Simulation summary

When PtGeSSe (P4mm, No. 99) is calculated with revPBE, the density of states within about 0.4 eV of the Fermi level is 0.375 states/eV per atom.
We ran rev-vdW-DF2 on CrTaAs2Cl2 (P-6m2, No. 187) and found that its density of states within about 0.4 eV of the Fermi level is 0.378 states/eV per atom.
When FeBi (Cmcm) is calculated with DFT-PBEsol (remark: not the ground state), the density of states within about 0.4 eV of the Fermi level is 1.196 states/eV per atom and the largest spin moment on one atom is 2.112 μB.
Experimentally, FePt3 (Cu3Au type, Pm-3m) has an ordered moment of 3.3 μB (for Fe, 0 K, saturation moment). We ran PW91 on FePt3 (P4/mmm, No. 123) and found that its density of states within about 0.4 eV of the Fermi level is 0.995 states/eV per atom and its largest spin moment on one atom is 3.162 μB.
We ran DFT (r2SCAN) on HfNb2TiO8 (Pm) (at 8 GPa) and found that its density of states within about 0.4 eV of the Fermi level is 0.419 states/eV per atom.
When BaMo6S8 (R-3, No. 148) ((0001) in-plane biaxial strain of -1.5%) is calculated with DFT (r2SCAN), the density of states within about 0.4 eV of the Fermi level is 0.466 states/eV per atom, the energy relative to the unstrained cell is 3.418 meV/atom and the mean in-plane stress, positive in tension is -1.887 GPa.
We ran revPBE+SOC on S (Pmma, No. 51) and found that its density of states within about 0.4 eV of the Fermi level is 0.430 states/eV per atom.
When HfTa2C3 (P2/m) is calculated with optB88-vdW, the density of states within about 0.4 eV of the Fermi level is 0.283 states/eV per atom.